Simulation summary

Formula, Case, Functional, Remark, Result
α-cristobalite SiO2(101) terminated by 4.9 non-geminal single silanol groups per nm², "reaction O-AlEt2* + H2O + H2O → O-AlEt(OH)* + C2H6 + H2O (co-reactant's ligand exchange; following O-H* + AlEt3 → O-AlEt2* + C2H6; the grafted Al is bonded to one O and one OH of the surface), lateral cell area of 1.63 nm²", r2SCAN+rVV10, -, Al-O bond length of the newly formed bond in the product 1.74 Å
tetragonal polymorph of HfO2 (P42/nmc) with 6.25% of its cation sites taken by Y and 6.25% by Nb, "in-plane cell vectors of the polar phase's (001) plane scaled by 0% biaxial strain, own orientation of lowest energy, one special quasi-random Hf28Y2Nb2O64 cell", DFT (r2SCAN), "the same calculation in r2SCAN+rVV10 missed its lab check; the tetragonal cell is distorted, and is tetragonal only on average", "mean strain-clamped static permittivity, electronic plus ionic 44.0; static ε^S33 in the film frame, with the fourfold axis in the film plane 52.8; lowest principal static κ at fixed strain 18.3; median principal value of the static relative permittivity tensor, constant strain 47.5; highest principal component of the static clamped-strain permittivity 66.2"
low-density non-crystalline InGaZnO4 (mass density 5.53 g/cm³), "O atom (bonded to 1 In, 1 Ga and 2 Zn; 3.86 Å from the defect) at interstitial H (charge -1; as a hydroxyl; nearest metals Zn at 2.4 Å, Zn at 2.5 Å, Zn at 2.6 Å, In at 3.3 Å and Ga at 3.4 Å)", HSE06 on r2SCAN geometries, "such values missed their lab check; a learned potential made the glass; it may ionize in a larger cell; metals trap two of the electrons, and in HSE06 such forms are almost never as stable as charge +1; includes a lasting rearrangement of the glass", C_Q (e²qQ/h) of ¹⁷O -0.89 MHz
reaction Ru(Cp)* → Ru(cyclo[CCHCHCHCH])* + H* on Ru(0001) precovered with 3.9 N per nm², lateral cell area: 1.02 nm², harmonic transition-state theory on r2SCAN+rVV10//rev-vdW-DF2, "the same calculation in rev-vdW-DF2 missed its lab check on clean surfaces' barriers; the layer rearranges into a higher form than its reference, and a lower one may exist; the search may have missed a lower arrangement of the layer", "log10 k_fwd (s⁻¹) at 200 °C 1.3; log10 k_fwd (s⁻¹) at 300 °C 3.2; log10 k_fwd (s⁻¹) at 400 °C 4.6; 300 °C reverse rate constant per site at unit coverages, log10(k/s⁻¹) 8.9"
sapphire (Al2O3), "chlorine–vacancy complex (Cl(O)–V(Al)), charge +1, spin 1/2, about C1 symmetry, nucleus: O with 3 Al at 1.88 to 1.92 Å, with the most spin", hybrid DFT (HSE06), the ground state is unsure, "¹⁷O Fermi contact term -73.2 MHz; axial component of the ¹⁷O hyperfine tensor, (A∥ − A_iso)/2 -109 MHz; CQ(¹⁷O) -10.9 MHz; EFG asymmetry parameter η 0.27; spin density integrated over the atom's Voronoi cell 0.665 electrons; local s-channel spin population (PAW-sphere projection) 0.014 electrons"
Ge dangling bond backed by two Si and one Ge near the interface of SiO2 on relaxed Si0.75Ge0.25(001), "0.9 Å into the Si0.75Ge0.25 from interface 1, total charge 0, reaction: Ge• + H2 → Ge-H + H", hybrid DFT (HSE06), "one path at one site in one model; the released atom ends up bonded, not free; an end point may not be fully relaxed; this method missed its lab check", energy change from the isolated neutral dangling bond and gaseous H2 to the initial state 0.06 eV; energy at the top of the minimum-energy path relative to the unreacted neutral dangling bond and isolated H2 1.30 eV; ΔEFS vs. DB⁰ + H2(g) 0.82 eV; energy of the separated products relative to the separated reactants 1.27 eV
"atomic F adsorbed on Si(100)-(2×1), with one F on each dimer atom", surface coverage 0.85 /nm², RPBE-D3//r2SCAN+rVV10, not checked against measurements; a bond of the surface opens, "Ead (negative values indicate attraction to the surface) -3.81 eV; adsorption energy per half F2 molecule consumed, free F2 as reference -2.83 eV"
a free-standing (010) film of 6 cation layers cut from polar orthorhombic (Pca21) HfO2, "polar axis c, at +3% biaxial strain, bare", r2SCAN+rVV10, not checked against measurements; it may have no barrier to the lower form; only metastable, surface stress along the 5.19 Å cell edge (tensile positive) -2.46 N/m; tension-positive surface stress at right angles to the cell's 5.19 Å side 1.73 N/m; absolute shear surface stress along the 5.19 Å lattice vector 0.00 N/m
gas-phase reaction AlH2(EtCp) → AlH + EtCpH, EtCpH: 1-ethylcyclopentadiene, rev-vdW-DF2//PBE0-D3(BJ), "the same calculation in ωB97M-V missed its lab check on main-group barriers; the saddle lies below the separated products; a bond opens before this saddle, over an unknown barrier", single-step activation enthalpy at 298 K 170.5 kJ/mol
"antipolar orthorhombic (Pbca) HfO2 with Al on 12.5% of the cation sites, Ti on 6.25% of the cation sites and compensating vacancies on 3.12% of the O sites", "stress-free, one quasi-random Hf26Al4Ti2O62 cell", r2SCAN+rVV10, -, effective coordination number of O 3.3; mean bond length around O 2.084 Å
near-interfacial O_i defect in an a-SiO2/a-InGaZnO4 stack, "distance to interface 2 = 1.6 Å, in a-SiO2, CN(O) = 2 at q = +2, CN(Si) = 2 at q = -2", hybrid DFT (HSE06), one site in one model; its depth differs with its charge, "total spin magnetisation in charge state +2 0.00 Bohr magnetons; d(O–O), shortest bond of the O atom, q = +2 1.411 Å; IAO partial charge on O (charge state +2) 0.07 e"
non-crystalline In2O3, "O atom (bonded to 4 In at 2.18 to 2.33 Å) (the higher in coupling of 2 such), quenched structure 1, no defects", LAK on r2SCAN geometries, such values missed their lab check; a learned potential made the glass, C_Q (e²qQ/h) of ¹⁷O -1.13 MHz